First-principles data

With r2SCAN+U, we obtain for Cs6FeMo2O10 (cesium iron molybdenum oxide) (P-1) a volume per atom of 26.6 Å3/atom.
With r2SCAN+rVV10, we obtain for CsSnI3 (R-3c) a net magnetic moment μ of 0.00 Bohr magnetons per atom.
With r2SCAN, we obtain for LuNiSi (lutetium nickel silicide) (Pnma) a volume per atom of 15.9 Å3/atom.
With r2SCAN+rVV10, we obtain for intermetallic Ti3VMo3 (Pmm2) (ISPIN = 1) a volume per atom of 15.6 Å3/atom.
With PBE, we obtain for Cs3MgCl5 (cesium magnesium chloride) (I4/mcm) a volume per atom of 37.4 Å3/atom.
Calculations on KLiF2 (potassium lithium fluoride) (I-42d) with r2SCAN yield a net magnetic moment μ of 0.00 Bohr magnetons per atom.
With PBE, we obtain for NiSeO3 (Pnma) a net magnetic moment μ of 0.00 Bohr magnetons per atom.
With r2SCANh, we obtain for LuSBr (Pnma) a net magnetic moment μ of 0.00 Bohr magnetons per atom.